| crystal | space group | system | functional | electron affinity [eV] |
|---|---|---|---|---|
| CsInBiH | P3m1 | (11-20) surface, 9.5 Å film | GGA-PBEsol | 2.73 |
| PtLaSbO₆ | P312 | (11-20) slab, 10.5 Å film | r²SCAN+rVV10 | 5.02 |
| AlInSrTe₄ | - | thin film exposing the (100) face, about 12 Å thick (on the ordered crystal's own axes), with S for the outermost Te | r2SCAN meta-GGA | 3.97 |
| ordered Cd₀.₅Zn₀.₅O | Pna2₁ | (0 1 0) slab, 13.7 Å film | DFT-LDA | 5.60 |
| ordered GaSe₀.₇₅S₀.₂₅ | C2/m | nanosheet, 2 layers | r²SCAN+D3(BJ) | 3.76 |
| Mg2Cd3Se2Te3 | Imm2 | (010) surface, 8.9 Å film | DFT-LDA | 4.10 |
| ZnWN2 | P63/mmc | (11-20) surface, 5.8 Å film | r2SCAN meta-GGA | 3.67 |
| ordered Cd₀.₈Hg₀.₂S₀.₈Se₀.₂ | Cm | (0 1 0) slab, 4.2 Å film | HSE06 hybrid DFT | 3.62 |